HSE06 predicts that Mg2SnSiN4 [I-42m] has a computed band gap of 2.67 eV. HSE06 gives Sr8InAl11O24Se2 [P-4] a computed band gap of 3.89 eV. HSE06 gives Na₃SbTe₃ [P2₁3] a computed band gap of 2.07 eV. HSE06 gives Ba₇B₄S₁₃ [C2/c] a computed band gap of 3.39 eV. r2SCAN gives ZrNiAl-type GdPdAl a computed band gap of 0.00 eV. r2SCAN gives ZnScGaO4 [P21/m] a computed band gap of 2.90 eV. HSE06 predicts that Th₄OsSe₃ [P2/c] has a computed band gap of 0.00 eV. HSEsol gives Mg₃Zn₁₂SnTe₁₆ [I-4m2] a computed band gap of 0.70 eV. r2SCAN gives Zr₂Co₃Si₅ [Ibam] a computed band gap of 0.00 eV. HSE06 predicts that AgZn2InTe4 [I-4] has a computed band gap of 1.34 eV. HSE06 predicts that YSb24As7S48 [Cm] has a computed band gap of 1.52 eV. HSE06 predicts that Na₆Sr₁₈ScRu₅O₃₆ [P-3] has a computed band gap of 0.00 eV. r2SCAN gives Sc₃SiS₂ [Cmcm] a computed band gap of 0.00 eV. HSE06 gives Cu₂ZnSnTe₃Se [Cm] a computed band gap of 0.39 eV. HSE06 gives As2Te2Se [R-3m] a computed band gap of 0.76 eV. Experimentally, As2Te2Se (amorphous) has an optical gap of 1.2 eV (absorption gap extrapolated to 0 K). HSE06 gives Pt₂Sc₂O₇ [Fd-3m] a computed band gap of 3.59 eV.